| Compound | Symmetry | Method | Result |
|---|---|---|---|
| NaLiHg2F6 | R-3 | r2SCAN | electron DOS effective mass 0.54 m_e; effective conduction band density of states (300 K) 1e+19 cm⁻³; energy distance from the lowest conduction band to the next 2.50 eV; effective mass of holes 7.9 m_e; density-of-states mass md* for holes 13 m_e; hole effective density of states (Nv) at 300 K 1.2e+21 cm⁻³ |
| rhombohedral PuHCl | No. 166 | r²SCAN+rVV10 | electron DOS effective mass 27 m_e; effective conduction band density of states (300 K) 3.4e+21 cm⁻³; energy offset of the next same-spin conduction band 0.09 eV; effective mass of holes 3.2 m_e; density-of-states mass md* for holes 7.1 m_e; hole effective density of states (Nv) at 300 K 4.7e+20 cm⁻³ |
| monoclinic RbK₂VF₆ | No. 14 | r²SCAN+U | electron DOS effective mass 27 m_e; effective conduction band density of states (300 K) 3.5e+21 cm⁻³; energy offset of the next same-spin conduction band 0.00 eV; energy of the opposite-spin conduction band minimum above the CBM 1.24 eV; density-of-states mass md* for holes 27 m_e; hole effective density of states (Nv) at 300 K 3.6e+21 cm⁻³ |
| rhombohedral thallium bismuth ditelluride | No. 166 | r²SCAN+rVV10 | electron DOS effective mass 0.15 m_e; effective conduction band density of states (300 K) 1.4e+18 cm⁻³; energy distance from the lowest conduction band to the next 0.55 eV; effective mass of holes 0.17 m_e; density-of-states mass md* for holes 0.41 m_e; hole effective density of states (Nv) at 300 K 6.6e+18 cm⁻³ |
| Ra3CoO5 | I4/mcm | r²SCAN+U | electron DOS effective mass 3.8 m_e; effective conduction band density of states (300 K) 1.9e+20 cm⁻³; energy offset of the next same-spin conduction band 0.04 eV; effective mass of holes 1.3 m_e; density-of-states mass md* for holes 6.7 m_e; hole effective density of states (Nv) at 300 K 4.3e+20 cm⁻³ |
| triclinic tristrontium tellurate | No. 2 | r2SCAN | electron DOS effective mass 0.52 m_e; effective conduction band density of states (300 K) 9.3e+18 cm⁻³; energy distance from the lowest conduction band to the next 0.52 eV; effective mass of holes 22 m_e; density-of-states mass md* for holes 13 m_e; hole effective density of states (Nv) at 300 K 1.2e+21 cm⁻³ |
| orthorhombic RbCeCdSe₃ | No. 63 | r²SCAN+rVV10 | electron DOS effective mass 20 m_e; effective conduction band density of states (300 K) 2.2e+21 cm⁻³; energy offset of the next same-spin conduction band 0.02 eV; density-of-states mass md* for holes 21 m_e; hole effective density of states (Nv) at 300 K 2.4e+21 cm⁻³; energy offset ΔE to the next same-spin valence band 1.37 eV |
| triclinic yttrium sesquitelluride | No. 2 | r²SCAN+rVV10 | electron DOS effective mass 2.0 m_e; effective conduction band density of states (300 K) 6.9e+19 cm⁻³; energy distance from the lowest conduction band to the next 0.10 eV; effective mass of holes 0.50 m_e; density-of-states mass md* for holes 0.77 m_e; hole effective density of states (Nv) at 300 K 1.7e+19 cm⁻³ |
| triclinic C₁₅H₁₀Br₂O | No. 2 | r²SCAN+rVV10 | electron DOS effective mass 5.1 m_e; effective conduction band density of states (300 K) 2.9e+20 cm⁻³; energy distance from the lowest conduction band to the next 0.01 eV; effective mass of holes 3.2 m_e; density-of-states mass md* for holes 6.5 m_e; hole effective density of states (Nv) at 300 K 4.2e+20 cm⁻³ |
| triclinic NaCmCl₄ | No. 2 | r²SCAN+rVV10 | electron DOS effective mass 26 m_e; effective conduction band density of states (300 K) 3.3e+21 cm⁻³; energy offset of the next same-spin conduction band 0.04 eV; effective mass of holes 4.4 m_e; density-of-states mass md* for holes 5.4 m_e; hole effective density of states (Nv) at 300 K 3.1e+20 cm⁻³ |
| monoclinic C₁₀H₈N₄O₃S | No. 4 | r²SCAN+rVV10 | electron DOS effective mass 5.5 m_e; effective conduction band density of states (300 K) 3.2e+20 cm⁻³; energy distance from the lowest conduction band to the next 0.04 eV; effective mass of holes 10 m_e; density-of-states mass md* for holes 14 m_e; hole effective density of states (Nv) at 300 K 1.3e+21 cm⁻³ |
| triclinic CsRbSnTe₃ | No. 2 | r²SCAN+rVV10 | electron DOS effective mass 2.0 m_e; effective conduction band density of states (300 K) 7.3e+19 cm⁻³; energy distance from the lowest conduction band to the next 0.39 eV; effective mass of holes 1.2 m_e; density-of-states mass md* for holes 3.1 m_e; hole effective density of states (Nv) at 300 K 1.4e+20 cm⁻³ |
| rhombohedral Na₂AgYCl₆ | No. 146 | r²SCAN+rVV10 | electron DOS effective mass 2.4 m_e; effective conduction band density of states (300 K) 9.4e+19 cm⁻³; energy distance from the lowest conduction band to the next 0.48 eV; effective mass of holes 6.5 m_e; density-of-states mass md* for holes 14 m_e; hole effective density of states (Nv) at 300 K 1.4e+21 cm⁻³ |
| cubic Rb₄AgNp₃O₁₂ | No. 229 | r2SCAN | electron DOS effective mass 24 m_e; effective conduction band density of states (300 K) 2.9e+21 cm⁻³; energy offset of the next same-spin conduction band 0.45 eV; density-of-states mass md* for holes 26 m_e; hole effective density of states (Nv) at 300 K 3.3e+21 cm⁻³; energy offset ΔE to the next same-spin valence band 0.11 eV |
| tetragonal MgInAlSe₄ | No. 82 | r²SCAN+rVV10 | electron DOS effective mass 0.24 m_e; effective conduction band density of states (300 K) 3e+18 cm⁻³; energy distance from the lowest conduction band to the next 1.08 eV; effective mass of holes 2.4 m_e; density-of-states mass md* for holes 6.9 m_e; hole effective density of states (Nv) at 300 K 4.6e+20 cm⁻³ |
| angelellite (Fe4O3(AsO4)2) | P-1 | r²SCAN+U | electron DOS effective mass 12 m_e; effective conduction band density of states (300 K) 1.1e+21 cm⁻³; energy offset of the next same-spin conduction band 0.03 eV; effective mass of holes 5.6 m_e; density-of-states mass md* for holes 8.6 m_e; hole effective density of states (Nv) at 300 K 6.3e+20 cm⁻³ |